Computed values

At the DFT (r2SCAN) level, a random solid solution of Si1.875Fe1.125N4 [No. 176] shows a formation enthalpy of -0.59 eV/atom.